Computed values

The reaction O-H* + O-SiH(NMe2)2* → (O)2SiH(NMe2)* + HNMe2 (later ligand exchange; following O-H* + SiH(NMe2)3 → O-SiH(NMe2)2* + HNMe2; the grafted Si is bonded to one O of the surface) on hydroxylated monoclinic HfO2(001), with 7.6 bridging OH per nm² (1.06 nm² supercell) was studied in transition-state theory on RPBE//r2SCAN+rVV10 (remark: r2SCAN+rVV10 missed its lab check on barriers; a higher saddle may lie on the way; a lower path may exist), where its barrier-crossing rate constant at 100 °C expressed as log10(k/s⁻¹) equals 2.9, its barrier-crossing rate constant at 200 °C expressed as log10(k/s⁻¹) equals 5.0, its barrier-crossing rate constant at 300 °C expressed as log10(k/s⁻¹) equals 6.3 and its barrier-crossing rate constant at 400 °C expressed as log10(k/s⁻¹) equals 7.2.